At the r2SCAN+rVV10 level, B1-phase AlN with Cr occupying 8.33% of cation sites (stress-free, one quasi-random Al44Cr4N48 cell) (remark: this method missed its lab check; an electronic state is unsure) shows an energy above the wurtzite phase of 144.6 meV per formula unit.

At the HSE06 on r2SCAN+rVV10 geometries level, B1-phase Al$_{0.67}$Sc$_{0.33}$N with Y occupying 8.33% of cation sites (stress-free, one quasi-random Al28Sc16Y4N48 cell) (remark: the same calculation in r2SCAN+rVV10 missed its lab check) shows an energy above the wurtzite phase of 137.2 meV per formula unit.

At the HSE06 on r2SCAN+rVV10 geometries level, layered hexagonal (held flat) GaN with Mg on 8.33% of the cation sites and Ti on 8.33% of the cation sites (stress-free, one quasi-random Ga40Mg4Ti4N48 cell) (remark: not checked against measurements) shows an energy above the wurtzite phase of 356.8 meV per formula unit.

At the r2SCAN+rVV10 level, layered hexagonal (held flat) Al0.75Sc0.25N with Gd on 8.33% of the cation sites (stress-free, one quasi-random Al32Sc12Gd4N48 cell) (remark: not checked against measurements) shows an energy above the wurtzite phase of 140.3 meV per formula unit.